{"compound": "dissociation step *RhCl(CO)2 → *RhCl(CO) + *CO on O/Rh(211) with 7.5 O atoms per nm² already on the surface", "system": "simulation cell of 1.07 nm² in the surface plane", "method": "harmonic transition-state theory on rev-vdW-DF2", "remark": "this method missed its lab check on clean surfaces' barriers; the layer rearranges into a higher form than its reference, and a lower one may exist; the barrier may be too high, as the path starts above the reactants' lowest state; may be too fast, as any rise to the separated fragments isn't counted", "200 °C forward rate constant, log10(k/s⁻¹)": 8.2, "300 °C forward rate constant, log10(k/s⁻¹)": 9.1, "400 °C forward rate constant, log10(k/s⁻¹)": 9.8}
{"compound": "*AlHCl2 → *AlCl2 + *H on Ni2Al3(10-11) (Al-terminated)", "method": "r²SCAN+rVV10//rev-vdW-DF2", "remark": "the same calculation in rev-vdW-DF2 missed its lab check", "ETS − EIS, with the adsorbed reactant as initial state [eV]": 0.56, "saddle-point energy with respect to the gaseous reactant [eV]": -1.95}
{"compound": "AlCpCl adsorbed on Al-terminated NiAl(100)", "method": "RPBE//rev-vdW-DF2", "remark": "the same calculation in rev-vdW-DF2 missed its lab check; an adsorbate's ring lies on the surface, and has nearly left its metal", "E_form using solid Al and CH4, HCl and H2 gases as references [eV]": 4.35}
{"compound": "w-aluminum nitride", "system": "silicon–vacancy defect pair (Si_Al–V_N), charge -1, Cs symmetry, local vibrational mode: the highest of 2, mostly of atoms other than the defect's Si, in a phonon gap", "method": "RPBE at r²SCAN's lattice", "remark": "its lab check passed, but had no case like this", "mode frequency (harmonic) [1/cm]": 599}
{"compound": "bilayer of MoSiGeN4 (N-Ge-N-Mo-N-Si-N from the bottom) on WSi2N4 in AbBcBbA CbBaBbC stacking", "system": "stacking written from the bottom layer up, anion sites capitalized, lattice mismatch fully accommodated by strain", "method": "rev-vdW-DF2", "remark": "not checked against measurements", "energy relative to AbBcBbA BaAcAaB stacking [meV per unit cell]": 34.99, "d_int (distance between the layers' facing atomic planes) [Å]": 3.054, "electrostatic potential of the top vacuum region relative to the bottom one [mV]": 546.7, "in-plane rigid-layer mode frequency [1/cm]": 8.9, "layer-breathing phonon frequency with the layers treated as rigid [1/cm]": 26.3}
{"compound": "the aqueous cleavage of the Si-N bond of SiF3-N(SiH3)2 (a cluster model of silicon nitride) by F⁻", "system": "no further explicit waters, etchant at 1 mol/L, associative path", "method": "ωB97M-V/SMD//B3LYP-D4", "remark": "this method missed its lab check; no saddle was found, so a constrained structure stands in for it; with so few waters the separated reactants lie too high, so the etchant seems too reactive", "electronic energy of TS2 (Si-N bond cleavage) relative to the separated reactants [kJ mol⁻¹]": 29.3}
{"compound": "α-Al2O3", "space_group": "R-3c", "system": "Re on Al's site, charge +2, spin 1, about C1 symmetry, nucleus: Al with 6 O at 1.81 to 2.05 Å, 2.9 Å from the atom with the most spin", "method": "r²SCAN on HSE06 geometries", "remark": "the isotropic part lacks core polarization", "a_iso(²⁷Al) [MHz]": 9.18, "axial part b of the aluminum-27 hyperfine interaction (A∥ = A_iso + 2b) [MHz]": 0.94}
{"compound": "amorphous indium gallium zinc oxide with an atomic ratio of In:Ga:Zn = 3:1:1", "system": "O atom (bonded to 3 In and 1 Ga; 3.02 Å from the defect) at an O vacancy holding one H (charge -1; as H on metal; the missing O was bonded to 4 In; nearest metals In at 2.2 Å, In at 2.3 Å, In at 2.5 Å, In at 2.6 Å and Ga at 3.5 Å)", "method": "r2SCAN", "remark": "such values missed their lab check; a learned potential made the glass; it may ionize in a larger cell; metals trap two of the electrons, and in HSE06 such forms are almost never as stable as charge +1; the sign means little, as η is near 1", "nuclear quadrupole coupling constant C_Q of ¹⁷O [MHz]": 0.82, "quadrupole asymmetry parameter η": 0.92}
{"compound": "magnesium-doped wurtzite ZnS (41.7% of cation sites)", "system": "unstressed, disorder represented by a single Zn28Mg20S48 quasirandom cell", "method": "r2SCAN", "remark": "not checked against measurements", "unit-cell parameter a [Å]": 3.896, "unit-cell dimension along the c axis [Å]": 6.346}
{"compound": "rutile GeO2 (P42/mnm) with Sb on 6.25% of the Ge sites (2.2×10²¹ cm⁻³)", "system": "periodic array of neutral dopants, at the undoped r2SCAN lattice, no spin-orbit coupling", "method": "LAK on r²SCAN geometries", "remark": "not checked against measurements", "Fermi energy referenced to the CBM (RBA, dopant-free host, same electron density) [eV]": 1.546, "N(EF) of the undoped host with rigid bands filled to the same electron concentration [per eV per cm³]": 3e+21}
{"compound": "wurtzite gallium nitride", "space_group": "P6_3mc", "system": "arsenic–nitrogen defect pair (As_N–N_i), total magnetic moment 0 μB for q = +3 and 1 μB for q = +2", "method": "HSE06", "remark": "it has rearranged away from the named sites; one charge is never the lowest (negative U); one vibration describes it poorly; such values missed their lab check", "electron–phonon coupling strength (Huang–Rhys factor) in charge state +3, from the geometry of charge state +2": 58, "effective phonon energy ħΩ in charge state +3, along the +3/+2 configuration coordinate [meV]": 26, "effective phonon energy ħΩ in charge state +2, along the +3/+2 configuration coordinate [meV]": 16}
{"compound": "surface reaction Ni(CH2CHCH2)2(a) → Ni(CH2CHCH2)(a) + CH2CHCH2(a) over Ni-terminated Ni2Si(100) (δ phase, axes b < a < c)", "method": "harmonic transition-state theory on rev-vdW-DF2", "remark": "this method missed its lab check on barriers", "200 °C forward rate constant, log10(k/s⁻¹)": 9.6, "300 °C forward rate constant, log10(k/s⁻¹)": 10.2, "400 °C forward rate constant, log10(k/s⁻¹)": 10.6}
{"compound": "amorphous indium gallium zinc oxide with an atomic ratio of In:Ga:Zn = 2:3:1", "system": "Ga atom (bonded to 4 O at 1.81 to 1.89 Å), pristine, quenched model 5", "method": "r2SCAN", "remark": "such values missed their lab check; a learned potential made the glass; the sign means little, as η is near 1", "⁷¹Ga C_Q [MHz]": 21.1, "quadrupole asymmetry parameter η": 0.93}
{"compound": "reaction CoCp2(g) + 10/3 SiH2Cl2(g) → CoSi2(s) + 2/3 CpH(g) + 4/3 SiHCl3(g) + 10/3 C2H2(g) + H2(g) + 8/3 HCl(g)", "method": "rev-vdW-DF2", "remark": "this method missed its lab check, putting depositions too far uphill", "ΔE_elec of reaction [eV]": 6.92, "Gibbs free energy of reaction at 200 °C and 1 bar partial pressure of each gas [eV]": 3.48, "Gibbs free energy of reaction at 300 °C and 1 bar partial pressure of each gas [eV]": 2.83, "Gibbs free energy of reaction at 400 °C and 1 bar partial pressure of each gas [eV]": 2.18}
{"compound": "cubic yttrium oxide", "system": "germanium–germanium defect pair (Ge_Y–Ge_Y), charge +1, spin 1/2, on the Y site with 6 O at a mean 2.28 Å and the Y site with 6 O at a mean 2.28 Å, about C1 symmetry, nucleus: Y with 6 O at 2.22 to 2.48 Å, 3.69 Å from the atom with the most spin", "method": "r²SCAN on HSE06 geometries", "remark": "this charge is never the stable one; the isotropic part lacks core polarization", "A_iso(⁸⁹Y) [MHz]": -8.00, "⁸⁹Y dipolar hyperfine coupling constant T (A∥ = A_iso + 2T) [MHz]": -0.79}
{"compound": "Si_Se in free-standing monolayer 1T-SnSe2", "method": "HSE06", "remark": "the same atoms are lower as another defect; such values missed their lab check", "(+2/+1) thermodynamic transition level above the valence band edge [eV]": 0.62, "(+2/+1) thermodynamic transition level below the conduction band edge [eV]": 0.90, "(+2/+1) transition level referenced to vacuum [eV]": -5.96, "(+1/0) thermodynamic transition level above the valence band edge [eV]": 0.87, "donor ionization energy (+1/0) [eV]": 0.65, "(+1/0) transition level referenced to vacuum [eV]": -5.71}